Computed values

- reaction Cu(hfac)(cod)(g) + 21/4 N2O(g) → Cu(s) + cod(g) + 5/4 CF4(g) + 7/2 CO2(g) + 1/4 CO(g) + 21/4 N2(g) + HF(g), cod: 1,5-cyclooctadiene, hfac: hexafluoroacetylacetonate: RPBE//rev-vdW-DF2 (remark: this method missed its lab check, putting depositions too far uphill) reaction energy (electronic) -14.60 eV, Gibbs free energy change at 200 °C for gaseous reactants and products each at 1 bar -19.29 eV, Gibbs free energy change at 300 °C for gaseous reactants and products each at 1 bar -20.18 eV, Gibbs free energy change at 400 °C for gaseous reactants and products each at 1 bar -21.08 eV
- wurtzite AlN [P6_3mc], complex formed by substitutional hafnium on the aluminum site and substitutional carbon on the nitrogen site, charge +1, spin 1/2, about C3v symmetry, nucleus: N with 4 Al at 1.89 to 1.90 Å, 2.94 Å from the atom with the most spin, mean of 3 alike: HSE isotropic hyperfine parameter A_iso of ¹⁴N 5.12 MHz, axial part b of the ¹⁴N hyperfine interaction (A∥ = a_iso + 2b) 3.02 MHz, ¹⁴N quadrupole coupling constant e²qQ/h 0.20 MHz, quadrupole asymmetry parameter 0.82, Voronoi spin population of the atom 0.054 electrons, PAW-sphere s spin population of the atom 0.003 electrons
- amorphous 4:2:3 indium-gallium-zinc oxide, O atom (bonded to 2 In and 1 Ga; to 1 In, 1 Ga and 1 Zn without the defect; 3.29 Å from the defect) at an O vacancy (charge +2; the missing O was bonded to 1 In, 1 Ga and 1 Zn; nearest metals In at 2.3 Å, Zn at 2.7 Å, Zn at 2.7 Å, Ga at 3.2 Å and Ga at 3.4 Å): LAK on r2SCAN geometries (remark: such values missed their lab check; a learned potential made the glass; includes a lasting rearrangement of the glass) C_Q(¹⁷O) 5.07 MHz
- Ir(C2H4)2(acac) adsorbed on Ir(211) precovered with 7.7 CO per nm², 1.82 nm² cell, acac: acetylacetonate: RPBE//rev-vdW-DF2 (remark: the same calculation in rev-vdW-DF2 missed its lab check on clean surfaces) adsorption energy E_ads (negative = bound) 2.95 eV